DFT results

Boltzmann equation in PET-MAD, on a structure that the potential relaxed and DFT didn't gives Ac3Al4LaO12 (space group P4/mmm) (temperature: 300, grain: 20) a MLIP lattice thermal conductivity in the a direction at room temperature from the phonon BTE of 11.22 W/mK, a lattice contribution to the thermal conductivity along b at room temperature (Boltzmann transport, ML interatomic potential) of 11.22 W/mK, a c-axis lattice thermal conductivity at room temperature from the Boltzmann transport equation with a machine-learned potential of 12.89 W/mK and an average lattice thermal conductivity at room temperature for a grain size of 20 nm (BTE, machine-learning potential) of 5.78 W/mK.